DFT results

PBEsol ΔSCF on r2SCAN+rVV10 geometries run on α-cristobalite SiO2(101) surface with 4.9 single silanol groups per nm², C atom (in C4H10GaO3; bonded to 2 H, C and Ga; one of 2 alike) of the adsorbed product of the step O-GaEt2* + O3 → O-GaEt(CH2CH2-OOOH)* (earlier: GaEt3 binds at O-H and loses Et as C2H6), surface coverage 0.61 nm⁻² (remark: not checked against measurements; the product may have lower forms) finished: CLS of C 1s relative to C bonded to 2 H, C and Ga in triethylgallium vapour = -0.14 eV